Calculated properties

LAK run on RuPtGeSi in P21, #4, neutral Si vacancy (V_{Si}), vs. pure elements, 32 atoms/cell (remark: doubtful: it includes the strain energy of another functional's geometry) finished: formation enthalpy = 0.57 eV
r2SCAN+D3(BJ) run on WMoS2Te2 in Cm finished: average volume per atom = 21.1 Å3/atom